r²SCAN run on CsGaO8Se2 (C2/m) finished: mean net atomic charge of Cs from Bader analysis = 0.93 e, mean net atomic charge of Ga from Bader analysis = 2.12 e, mean net atomic charge of Se from Bader analysis = 3.01 e, mean net atomic charge of O from Bader analysis = -1.13 e
r²SCAN run on F13KSb4 (I-4) finished: mean net atomic charge of K from Bader analysis = 0.93 e, mean net atomic charge of Sb from Bader analysis = 2.25 e, mean net atomic charge of F from Bader analysis = -0.76 e
r²SCAN+rVV10 run on PaSe4Sm (C2/m) finished: mean net atomic charge of Sm from Bader analysis = 1.87 e, mean net atomic charge of Pa from Bader analysis = 2.17 e, mean net atomic charge of Se from Bader analysis = -1.01 e
r²SCAN+rVV10 run on C14H17N5OS2Zn (P-1) finished: mean net atomic charge of Zn from Bader analysis = 1.32 e, mean net atomic charge of C from Bader analysis = 0.36 e, mean net atomic charge of O from Bader analysis = -1.12 e, mean net atomic charge of N from Bader analysis = -1.34 e, mean net atomic charge of H from Bader analysis = 0.06 e, mean net atomic charge of S from Bader analysis = 0.24 e